Calculated properties

1. cubic In2O3, Si dopant on an In site next to an O self-interstitial, charge state 0, total spin 1/2, In site with CN = 6 (avg. In–O 2.19 Å), point group ≈ C1: PBEsol on HSE06 geometries (remark: this charge is never the stable one) spin population summed over all In atoms -0.01 electrons, spin population summed over all O atoms 1.00 electrons, spin population summed over all Si atoms 0.01 electrons